Computed values

DFT (r2SCAN) gives Ir2MnGe (Fm-3m) a density of 15.15 g/cm³ and a cohesive energy of 5.65 eV/atom. DFT (r2SCAN) predicts that Nd4N2Se3 (C2/m) has a density of 6.06 g/cm³ and an energy above competing phases of -33 meV/atom.